First-principles data

DyCu2Ge2 (I4/mmm), (112) surface by DFT-r2SCAN → work function 4.39 eV
tetragonal Ni6AlGe (111) surface (P4/mmm, No. 123) by DFT-r2SCAN → work function 4.59 eV
Fe2CoGe (Pmmn), (021) surface by DFT-r2SCAN → work function 4.57 eV
hexagonal LaNiAs (10-12) surface (P6_3/mmc, No. 194), nonmagnetic calculation by DFT-r2SCAN → work function 3.29 eV
hexagonal Y5CuPb3 (11-22) surface (P6_3/mcm, No. 193) by r2SCAN+rVV10 → work function 3.58 eV
orthorhombic Mn2Co3Al (131) surface (Cmmm, No. 65) by DFT-r2SCAN → work function 4.62 eV
tetragonal Hf5TaGe4 (211) surface (P4/m, No. 83) by DFT-r2SCAN → work function 4.03 eV
Pd9ZnSb2 (P4/mmm), (113) surface by DFT-PBEsol → work function 4.84 eV
triclinic ScAl7Ti8N16 (132) surface (P-1, No. 2) by DFT-r2SCAN → work function 2.60 eV
A15 Mo3Ge (210) surface by DFT-r2SCAN → work function 4.42 eV
monoclinic Sc2CoSi2 (001) surface (C2/m, No. 12), nonmagnetic calculation by DFT-PBEsol → work function 3.44 eV
tetragonal Ti2AuAl (100) surface (I4/mmm, No. 139) by DFT-r2SCAN → work function 3.92 eV
cubic TiVTc2 (331) surface (Fm-3m, No. 225) by DFT-r2SCAN → work function 4.17 eV
monoclinic Hf2CuGe2 (20-1) surface (C2/m, No. 12) by DFT-r2SCAN → work function 4.46 eV
monoclinic Mg2PtGe2 (110) surface (C2/m, No. 12) by DFT-r2SCAN → work function 3.54 eV
tetragonal ThW2Si2C (001) surface (P4/mmm, No. 123) by DFT-r2SCAN → work function 3.04 eV
orthorhombic La2InSb (111) surface (Cmcm, No. 63) by DFT-r2SCAN → work function 3.34 eV
hexagonal MnBe2 (11-21) surface (P6_3/mmc, No. 194) by DFT-r2SCAN → work function 4.50 eV
orthorhombic TiPtSi (100) surface (Pnma, No. 62) by DFT-r2SCAN → work function 3.12 eV
hexagonal HfTiAl (10-12) surface (P6_3/mmc, No. 194) by DFT-r2SCAN → work function 3.97 eV
In2CrTe4 (P-3m1), (0001) surface by r2SCAN+rVV10 → work function 3.93 eV
tetragonal Ti2CuGa (111) surface (P4/mmm, No. 123) by DFT-r2SCAN → work function 4.35 eV
Ti3WMo2B4 (Amm2), (010) surface by DFT-r2SCAN → work function 3.84 eV
tetragonal YbSi3 (101) surface (I4/mmm, No. 139) by DFT-r2SCAN → work function 4.20 eV